First-principles data

1. LaMoN3 in No. 11: DFT-PBEsol (remark: doubtful) m_h* (harmonic average over directions) 1.350 mₑ
2. Mg2Cd3S2Te3 in No. 160: DFT-r2SCAN m_h* (harmonic average over directions) 0.364 mₑ
3. Ga2Al5P7 in No. 160: HLE17 m_h* (harmonic average over directions) 0.391 mₑ
4. RbLiH2Br2Cl2 in No. 5, under uniaxial strain of +2.4% in the [010] direction: DFT-PBEsol m_h* (harmonic average over directions) 1.364 mₑ
5. Mg8SeTe7 in No. 25, under uniaxial strain of +4.5% in the [010] direction, other dimensions fixed: DFT-r2SCAN m_h* (harmonic average over directions) 0.506 mₑ, total energy per atom referenced to zero strain 12.13 meV per atom, applied uniaxial stress (σ > 0 for tension) 2.563 GPa
6. Cs3LuF6 in No. 225: DFT-PBEsol (remark: doubtful) m_h* (harmonic average over directions) 3.570 mₑ
7. CdSnO3 in No. 167: WC m_h* (harmonic average over directions) 2.111 mₑ
8. AlSiO3 in P-31m: vdW-DF2 m_h* (harmonic average over directions) 0.942 mₑ
9. N2O in No. 62, sheared by +1.12% between the [001] and [100] axes: HSE06+D3 (remark: doubtful) m_h* (harmonic average over directions) 3.663 mₑ
10. Si6H14O5 in C2, at 3 GPa: r2SCAN+D3(BJ) (remark: doubtful) m_h* (harmonic average over directions) 1.944 mₑ
11. K2NiF4-type Ca2GeO4, +1.5% (001) biaxial strain, out-of-plane dimension fixed: revTPSS m_h* (harmonic average over directions) 1.265 mₑ, total energy per atom referenced to zero strain 3.265 meV per atom, mean in-plane stress σ_∥ (positive = tensile) 4.354 GPa
12. MgZn5Se2Te4 in P3m1: DFT-PBEsol m_h* (harmonic average over directions) 0.279 mₑ